Computed values

According to r²SCAN+rVV10, the reaction H2S(g) → SH* + H* (dissociative adsorption; SH goes to the In atom and H to the P atom) at two top atoms that surface each other across a trough (bare In and bare P) on InP(110) (clean surface) (1.47 nm² cell) (remark: charges from the smooth valence density) has a QTAIM charge on the reacting In atom at the transition state of 0.96 e, a QTAIM charge on the reacting P atom at the transition state of -0.75 e, a QTAIM charge on the reacting S atom at the transition state of -0.34 e and a QTAIM charge on the reacting H atom at the transition state of 0.14 e.

At the r²SCAN+rVV10 level, the reaction NH2* + H* → NH* + H2(g) (elimination from an adsorbed fragment; the group's H leaves with the other site's H) at two neighbouring top atoms (In-NH2 and In-H) on otherwise hydrogen-covered InN(0001) surface (H on three top atoms in four, 1.30 nm² cell) (remark: the surface rearranged as it relaxed) shows a q_Bader of the reacting In atom at the TS of 1.57 e and a q_Bader of the reacting N atom at the TS of -1.33 e.